Simulation summary

Crystal & Space group & System & Functional & Remark & Result \\
\hline
Mg2GeSiO6 & Cc & +1.2% uniaxial strain along [001] & r2SCAN & - & distance from magnesium to the furthest atom in its first coordination sphere 2.470 Å; average strain perpendicular to the loading direction -0.196 % \\
tetragonal BaIn₆Al₂ & P4/mmm & - & HSE06 & doubtful & near-Fermi-level density of states (DOS, window half-width ≈ 0.2 eV) 0.499 states/eV per atom \\
Ta3Mo5 & Imm2 & - & EAM (force field) & - & Hill-averaged shear modulus G_H 98.75 GPa; polycrystalline Young's modulus (Hill) 259.8 GPa; Poisson's ratio (Voigt–Reuss–Hill average) 0.316; polycrystalline longitudinal sound velocity 5.323 km/s; aggregate shear-wave velocity V_S 2.763 km/s; Debye temperature from elastic constants 362.3 K \\
trigonal Hf₂ZrSe₅Te & P3m1 & - & HSE06 & - & near-Fermi-level density of states (DOS, window half-width ≈ 0.2 eV) 0.056 states/eV per atom \\